First-principles data

We ran DFT (PBEsol) on VScLiS$_4$ (P2/m, #10) (in the LiScNbS$_4$ lattice) and found that its electronic density of states near the Fermi level (within about 0.2 eV) is 0.570 states/eV per atom, its spin polarization around the Fermi energy is 94.71 % and its largest atomic spin magnetic moment is 1.056 μB.
When Pd$_2$ThSi$_2$ (I4/mmm, #139) is calculated with DFT (r2SCAN), the electronic density of states near the Fermi level (within about 0.2 eV) is 0.421 states/eV per atom.
When Sn$_2$Ni$_3$PdSi$_2$ (Pm, #6) is calculated with DFT (PBEsol), the electronic density of states near the Fermi level (within about 0.2 eV) is 0.425 states/eV per atom.
When CuCo (P$\bar{6}$m2, #187) is calculated with SCAN, the electronic density of states near the Fermi level (within about 0.2 eV) is 0.494 states/eV per atom, the mean carrier speed at the Fermi energy is 5.526 10⁵ m/s, the spin polarization around the Fermi energy is -41.20 % and the largest atomic spin magnetic moment is 1.833 μB.